When the reaction H2* → 2 H* on Al-terminated γ-TiAl(110) precovered with 7.3 I per nm² (1.37 nm² cell) is calculated with optB88-vdW//rev-vdW-DF2 (remark: the same calculation in rev-vdW-DF2 missed its lab check on clean surfaces' barriers; the surface itself rearranges; counts from the reactant's rearranged layer; the search may have missed a lower arrangement of the layer; may include a further rebuilding of the surface; the saddle is mainly another motion than the bond's breaking), the apparent activation energy relative to the gas-phase reactant is 0.83 eV.
We ran RPBE//rev-vdW-DF2 on the reaction Al(C2H5)2(Cp)* → Al(C2H5)2* + (Cp)* on Al-terminated D023-ZrAl3(110) (remark: a reactant or product has no intact minimum) and found that its apparent activation energy relative to the gas-phase reactant is 0.39 eV.
We ran optB88-vdW//rev-vdW-DF2 on the reaction PtCl2(CO)2* → PtCl2(CO)* + CO* on Si-terminated PtSi(011) (axes b < a < c) precovered with 2.5 H per nm² (1.58 nm² cell) (remark: the same calculation in rev-vdW-DF2 missed its lab check on clean surfaces' barriers; a lower path, on which other bonds change too, may exist; any barrier to entering the layer is left out) and found that its apparent activation energy relative to the gas-phase reactant is -1.57 eV.
When the reaction Al(EtCp)* → Al* + (EtCp)* on Al-terminated NiAl(100) is calculated with r²SCAN+rVV10//rev-vdW-DF2 (remark: the same calculation in rev-vdW-DF2 missed its lab check; the barrier may be far too high, as the path may not begin at the reactant's lowest pose), the apparent activation energy relative to the gas-phase reactant is -2.39 eV.
When the reaction Zn(C2H5)2* → Zn(C2H5)* + C2H5* on Rh(111) precovered with 9.9 F per nm² (1.01 nm² cell) is calculated with rev-vdW-DF2 (remark: this method missed its lab check on clean surfaces' barriers; only an estimate, as no saddle converged; a reactant or product has no intact minimum), the apparent activation energy relative to the gas-phase reactant is -2.83 eV.
We ran rev-vdW-DF2 on the reaction Co(CH2CHCH2)(CO)3* → Co(CO)3* + CH2CHCH2* on Co/Si-terminated CoSi2(110) (remark: this method missed its lab check; the path may rise further; only an estimate, as no saddle converged; further bonds break past the saddle) and found that its apparent activation energy relative to the gas-phase reactant is -0.43 eV.
When the reaction Ir(MeCp)(chd)* → Ir(cyclo[C(CH2)CHCHCHCH])(chd)* + H* on Ir(211) precovered with 1.6 (MeCp) per nm² (1.82 nm² cell, chd: 1,3-cyclohexadiene) is calculated with r²SCAN+rVV10//rev-vdW-DF2 (remark: the same calculation in rev-vdW-DF2 missed its lab check on clean surfaces' barriers), the apparent activation energy relative to the gas-phase reactant is -2.78 eV and the coverage-induced shift of the transition-state energy from its clean-surface value, both relative to the gas phase is 1.36 eV.
When the reaction Ru(EtCp)(dmpd)* → Ru(dmpd)* + (EtCp)* on Ru(10-15) precovered with 5.9 NH per nm² (1.69 nm² cell, dmpd: 2,4-dimethylpentadienyl) is calculated with RPBE//rev-vdW-DF2 (remark: the barrier may be far too high, as the path may not begin at the reactant's lowest pose; the saddle has no imaginary mode on a rigid slab; the layer rearranges into a higher form than its reference, and a lower one may exist; the search may have missed a lower arrangement of the layer), the apparent activation energy relative to the gas-phase reactant is 1.76 eV.